Calculated properties

At the PBEsol+SOC level, a neutral cerium vacancy defect (VCe) in Ru₂CeGe₂ (I4/mmm) (25 atoms/cell) shows a density of states within about 0.4 eV of the Fermi level of 1.459 states/eV per atom, a net spin moment of the cell of 1.988 μB, a largest spin moment on one atom of 0.441 μB and a largest orbital moment on one atom, in size of 0.461 μB. According to vdW-DF2, Ni substituting for Pt (Ni$_\text{Pt}$) (site 3 of 4) in HfPt$_9$Zn$_2$ (P4/mmm, No. 123) (on 1 of 18 sublattice sites) has a density of states within about 0.4 eV of the Fermi level of 0.873 states/eV per atom. According to r2SCAN, 2H-niobium(IV) selenide has a density of states within about 0.4 eV of the Fermi level of 0.711 states/eV per atom. According to PBEsol, Ta2Re2W3 (Cm) has a density of states within about 0.4 eV of the Fermi level of 0.520 states/eV per atom and an energy of mixing from Ta2W5 and Ta2Re5 in the C2/m structure of -44.84 meV/atom. At the N12 level, Al substituting for Zn (Al$_\text{Zn}$) in YRh$_2$Zn$_3$ (P6/mmm, No. 191) (on 1 of 18 sublattice sites) shows a density of states within about 0.4 eV of the Fermi level of 0.640 states/eV per atom. According to r2SCAN, a neutral interstitial N atom (N$_\text{i}$) in Ca$_2$MgCu$_2$ (P$\bar{3}$m1, No. 164) (30 atoms/cell) has a density of states within about 0.4 eV of the Fermi level of 0.538 states/eV per atom. At the HSE06 level, Ru substituting for Nb (Ru$_\text{Nb}$) in rock-salt columbium carbide (Fm$\bar{3}$m, No. 225) (on 1 of 16 sublattice sites) shows a density of states within about 0.4 eV of the Fermi level of 0.314 states/eV per atom. At the r2SCAN level, a neutral Be vacancy (10-fold site) in Be12Nb (I4/mmm) (52-atom cell) shows a density of states within about 0.4 eV of the Fermi level of 0.198 states/eV per atom. According to HISS, BaSrPdAg (C2) has a density of states within about 0.4 eV of the Fermi level of 0.434 states/eV per atom. According to PBEsol, Ni substituting for Co (Ni$_\text{Co}$) (site 5 of 6) in Co$_3$Ag$_2$ (P3m1, No. 156) (16.7% Ni doping) has a density of states within about 0.4 eV of the Fermi level of 0.888 states/eV per atom, a spin polarisation near the Fermi level of -60.77 %, a net spin moment of the cell of 9.111 μB and a largest spin moment on one atom of 1.792 μB. At the PBEsol level, a neutral La vacancy in Ba3MgLa3Se8 (R-3m) (30-atom cell) shows a density of states within about 0.4 eV of the Fermi level of 0.104 states/eV per atom. At the HSE06 level, Pd substituting for Ru (Pd$_\text{Ru}$) in YRuIrSi$_2$ (I$\bar{4}$m2, No. 119) (20% Pd doping) shows a density of states within about 0.4 eV of the Fermi level of 0.258 states/eV per atom.